1. NpNi2Sn2 (I4/mmm): DFT (PBEsol) V/N 19.1 Å3/atom
2. strontium magnesium phosphide SrMg2P2 (I4/mmm): DFT (PBEsol) elastic stiffness constant C13 23.65 GPa, elastic stiffness constant C33 81.79 GPa, elastic stiffness constant C44 1.83 GPa, Poisson's ratio (Voigt–Reuss–Hill average) 0.365
3. nickel gallium fluoride NiGaF6 (R-3), magnetic moments reversed on every other (10-11) plane: hybrid DFT (HSE06) (remark: doubtful: the cells may be in different spin or electronic states, so their differences needn't come from the stated change) calculated band gap 2.88 eV
4. Mg3ZnV2O8 (R-3m), +1.2% uniaxial strain along [0001]: PBEsol+DMFT max. long-lived d moment (PM state) 0.989 μ_B, largest unscreened (instantaneous) d-shell local moment 1.538 μ_B
5. barium scandium oxide BaSc4O7 (Pmn21), using the BaGa4O7 cell parameters: DFT (r2SCAN) avg. NN distance r_NN 1.989 Å, average Sc-site bond length (4 nearest neighbors) 1.960 Å
6. Be2Mg3Se2Te3 (R3m), -2% (0001) biaxial strain: DFT (r2SCAN) V/N 25.6 Å3/atom
7. vanadium cobalt nickel silicide VCoNiSi3 (R3m), [1-100] axis strained by +2.25%, remaining dimensions unchanged: DFT (r2SCAN) photon energy at which the absorption coefficient reaches 10 μm⁻¹ 1.193 eV, reflectivity at 589 nm 51.13 %, optical constant n at 589 nm 4.699, absorption index k at 589 nm 2.446, optical constant n at 193 nm 1.757, absorption index k at 193 nm 2.595
8. MgSnF6 (P312): DFT (PBEsol) (remark: doubtful) orientationally averaged effective hole mass (harmonic average) 3.756 mₑ
9. PoAsBr (P3m1): rev-vdW-DF2 elastic stiffness constant C33 49.50 GPa, elastic stiffness constant C44 22.21 GPa, Poisson's ratio (Voigt–Reuss–Hill average) 0.275
10. NiRhTe (F-43m): SevenNet-l3i5 (machine-learned potential) E_f -0.01 eV atom⁻¹
11. indium aluminum gallium phosphide In6Al3GaP10 (Pm), -4.5% (100) biaxial strain: MACE-MPA-0 (machine-learned potential) V/N 22.9 Å3/atom
12. Mg3ZnSeTe3 (P3m1): MS2 E_f -0.89 eV atom⁻¹
13. Hf-Zr-Ag compound HfZrAg (P4/nmm): DFT (PBEsol) V/N 20.2 Å3/atom
14. barium strontium iodide Ba2SrI6 (P-62m): hybrid DFT (HSE06) bulk elastic modulus 24 GPa
15. VW3S7Te (P3m1): rVV10 elastic stiffness constant C13 13.22 GPa, elastic stiffness constant C33 56.92 GPa, elastic stiffness constant C44 12.54 GPa, largest on-site spin moment 0.786 μ_B, Poisson's ratio (Voigt–Reuss–Hill average) 0.244
16. ilmenite-type CdSnO3, ε_[1-100] = -2.4%, uniaxial: DFT (r2SCAN) elastic strain energy 4.234 meV/atom, stress along the uniaxial loading direction (positive for tension) -4.298 GPa
17. lanthanum gold zinc silicide La2AuZnSi2 (P-6m2): vdW-DF-cx DOS within ~0.2 eV of E_F 0.870 states/eV per atom
18. Fr3RbCu4 (Pmmm), +1% biaxial strain in the (001) plane: PET-MAD-S 1.6 (machine-learned potential) V/N 40.7 Å3/atom
19. Ti-Au compound TiAu2 (I4/mmm), -1.5% (110) biaxial strain: SOGGA DOS within ~0.2 eV of E_F 0.617 states/eV per atom, Fermi velocity averaged over the Fermi surface 1.864 10⁵ m/s, spin polarization near the Fermi level 22.48 %, largest on-site spin moment 0.168 μ_B, elastic strain energy 10.23 meV/atom, mean biaxial stress (tension positive) -6.769 GPa
20. Ti-Ni compound Ti5Ni3 (Im-3m): DFT (PBEsol) E_f -0.24 eV atom⁻¹
21. lithium mercury thallium sulfide LiHg2TlS4 (I-42m): r2SCANh calculated direct gap E_g,dir 1.320 eV
22. PbH3BrClF (Pnma), using the SnH3BrClF cell parameters: r2SCAN+rVV10 conduction-band effective mass 1.67 mₑ
23. Pd-Cu compound Pd5Cu (P-6m2): hybrid DFT (HSE06) calculated band gap 0.00 eV
24. KAgC2N2 (R-3m): hybrid DFT (HSE06) calculated band gap 4.65 eV
25. silver chromium tin sulfide Ag2Cr2SnS6 (C2): DFT (r2SCAN) conduction-band effective mass 0.81 mₑ
26. Nb-Re compound Nb8Re (I4/mmm): GFN1-xTB (tight binding) shear modulus (VRH average) 45.21 GPa, E_VRH 118.3 GPa, elastic stiffness constant C11 148.1 GPa, elastic stiffness constant C12 76.10 GPa, elastic stiffness constant C13 80.60 GPa, elastic stiffness constant C33 159.2 GPa
27. NbMoSi2C4 (P3m1), P3m1 ordered phase, 30% dissimilar pairs: hybrid DFT (HSE06) calculated band gap 0.00 eV
28. Ge2Sn2STe3 (P4/mmm): DFT (PBEsol) V/N 26.7 Å3/atom
29. Fe2Ga2Te5 (P-3m1): PBEsol+SOC (remark: not the ground state) net magnetic moment μ 0.69 μ_B/atom
30. Cd2Hg3Se2TeS2 (Pm): SOGGA V/N 28.0 Å3/atom
31. Co-Fe compound CoFe5 (Amm2): hybrid DFT (HSE06) DOS within ~0.2 eV of E_F 0.438 states/eV per atom, spin polarization near the Fermi level -55.19 %, largest on-site spin moment 2.962 μ_B
32. Pd-Ni compound PdNi7 (P-6m2): DFT (r2SCAN) DOS within ~0.2 eV of E_F 1.442 states/eV per atom, spin polarization near the Fermi level -79.65 %, largest on-site spin moment 0.801 μ_B